When V_O + 2 F near the m-HfO2(001)/a-SiO2 interface (interface 1, 0.2 Å deep in the monoclinic HfO2) is calculated with r2SCAN meta-GGA (remark: one site in one model; a metastable level in HSE06; includes a wider rearrangement of the stack; the same calculation in HSE06 missed its lab check), the ε(-1/-2) − E_VBM (monoclinic HfO2) is 4.40 eV.